First-principles data

[LAK on r²SCAN geometries] amorphous InGaZnO4 of low density (5.53 g/cm³), Zn atom (bonded to 4 O and 1 H; to 4 O without the defect; 2.06 Å from the defect) at interstitial H (charge -1; as H on metal; nearest metals Zn at 1.7 Å, Zn at 1.9 Å, Zn at 2.1 Å, Ga at 2.7 Å and Zn at 2.7 Å) (remark: such values missed their lab check; a learned potential made the glass; usually not the lowest form at this charge; the sign means little, as η is near 1): electric quadrupole interaction constant C_Q(⁶⁷Zn) = -16.6 MHz